Simulation summary

* Au3GeSb [P-1], (010) surface, 12.4 Å film: MACE-MPA-0 (machine-learned potential) (remark: doubtful) surface energy 0.26 J/m²
* FeAl$_{5}$ [Pmma], (001)-oriented surface, film 13.9 angstroms in thickness: DFT-PBEsol surface energy 1.45 J/m²
* BaPdAs [P-6m2], (11-20) surface, 4.3 Å film: PBEsol+SOC surface energy 0.86 J/m²
* In2AlSb3 [Pmmn], (010) surface, 11.7 Å film: r2SCAN-L (remark: doubtful: it includes the strain energy of another functional's geometry) surface energy 0.34 J/m²
* FeNi$_{2}$ [P-62m], (10-10)-oriented surface, film 11.7 angstroms in thickness: PET-OMat-S (machine-learned potential) surface energy 2.18 J/m²
* Sc$_{3}$Ni$_{2}$Ga [P4/mmm], (101)-oriented surface, film 12.0 angstroms in thickness: DFT-PBEsol surface energy 1.79 J/m²
* MgCo$_{2}$B$_{2}$ [I4/mmm], (100)-oriented surface, film 5.1 angstroms in thickness: SCAN+rVV10 (remark: doubtful: it includes the strain energy of another functional's geometry) surface energy 2.98 J/m²
* CoPt$_{2}$ [I4/mmm], (110)-oriented surface, film 9.6 angstroms in thickness: GAM (remark: doubtful: it includes the strain energy of another functional's geometry) surface energy 1.95 J/m²
* Pd$_{6}$CuAl$_{2}$ [Fmmm], (001)-oriented surface, film 18.2 angstroms in thickness: r2SCAN+D3(BJ) surface energy 2.10 J/m²
* CeIr2Ge2 [P4/nmm], (100) surface, 8.4 Å film: DFT-PBEsol surface energy 1.56 J/m²
* Mn$_{4}$NiAuN$_{2}$ [P-6m2], (11-20)-oriented surface, film 4.2 angstroms in thickness: DFT-r2SCAN (remark: doubtful) surface energy 1.52 J/m²
* IrCo5 [Cm], (010) surface, 5.1 Å film: DFT-PBEsol surface energy 3.03 J/m²
* CsNaSb [I4/mmm], (100)-oriented surface, film 8.2 angstroms in thickness: r2SCAN+rVV10 surface energy 0.42 J/m²
* V3PdCu [I4mm], (110) surface, 8.5 Å film: optPBE-vdW (remark: doubtful: it includes the strain energy of another functional's geometry) surface energy 2.13 J/m²
* MoAl$_{4}$ [I4/m], (100)-oriented surface, film 16.4 angstroms in thickness: DFT-HSE06 (remark: doubtful: it includes the strain energy of another functional's geometry) surface energy 1.91 J/m²
* InAlSb2 [R3m], (11-20) surface, 11.2 Å film: r2SCAN+rVV10 (remark: doubtful: it includes the strain energy of another functional's geometry) surface energy 0.62 J/m²
* Cs2PbF6 [P-3m1], (11-20) surface, 6.4 Å film: DFT-HSE06 surface energy 0.22 J/m²
* cadmium selenide [Pmmn], (100)-oriented surface, film 4.3 angstroms in thickness: DFT-PBEsol surface energy 0.26 J/m²
* TaW [Fd-3m], (110)-oriented surface, film 9.1 angstroms in thickness: DFT-PBEsol surface energy 3.07 J/m²
* CdGaSbTe [R3m], (11-20)-oriented surface, film 8.8 angstroms in thickness: WC (remark: doubtful: it includes the strain energy of another functional's geometry) surface energy 0.37 J/m²
* Pd$_{5}$Ag$_{2}$ [C2/c], (100)-oriented surface, film 12.3 angstroms in thickness: DFT-PBEsol surface energy 1.95 J/m²
* iron(II) tantalate [C2/m], (010)-oriented surface, film 3.8 angstroms in thickness: r2SCAN+rVV10 (remark: doubtful: it includes the strain energy of another functional's geometry) surface energy 1.06 J/m²
* SrIn$_{2}$SnO$_{6}$ [R-3], (11-20)-oriented surface, film 5.5 angstroms in thickness: r2SCAN+rVV10 surface energy 1.18 J/m²
* RhCo [P-3m1], (10-10)-oriented surface, film 6.8 angstroms in thickness: SOGGA (remark: doubtful: it includes the strain energy of another functional's geometry) surface energy 2.80 J/m²
* Mo2Ru5 [R-3m], (0001) surface, 15.5 Å film: r2SCAN+D3(BJ)-ATM+SOC (remark: doubtful: it includes the strain energy of another functional's geometry) surface energy 2.16 J/m²
* Pd$_{7}$Cu$_{4}$Ga [P-3m1], (10-10)-oriented surface, film 7.3 angstroms in thickness: DFT-r2SCAN surface energy 1.60 J/m²
* IrNi$_{3}$B$_{2}$ [C2/m], (110)-oriented surface, film 10.1 angstroms in thickness: HISS (remark: doubtful: it includes the strain energy of another functional's geometry) surface energy 2.42 J/m²
* rubidium [I4/mmm], (001)-oriented surface, film 16.0 angstroms in thickness: DFT-HSE06 (remark: doubtful: it includes the strain energy of another functional's geometry) surface energy 0.09 J/m²
* BaPtGa [P4/nmm], (100)-oriented surface, film 4.6 angstroms in thickness: DFT-PBEsol surface energy 0.63 J/m²
* In$_{2}$GaP$_{2}$As [Cm], (010)-oriented surface, film 4.1 angstroms in thickness: PET-OMAD-S+D3(BJ) (machine-learned potential) surface energy 0.81 J/m²
* Sr$_{2}$SnO$_{2}$S$_{2}$ [C2/m], (010)-oriented surface, film 3.8 angstroms in thickness: MACE-MPA-0 (machine-learned potential) surface energy 0.49 J/m²
* Ce2In [P63/mmc], (11-20) surface, 10.7 Å film: SevenNet-l3i5 (machine-learned potential) surface energy 0.28 J/m²